Within PBEsol, a substitutional Ta impurity at the Hf site (site 2 of 2) in tetragonal Hf₃ZrO₈ [P-4m2, No. 115] (1 in 12) (remark: doubtful) is found to have an energy of substitution of 3.5 eV.
rocksalt TiN(110) surface (5.9 Å film) was studied in PW91, where its WF equals 3.0 eV. Experiment gives TiN (Fm-3m) a work function of 4.7 eV.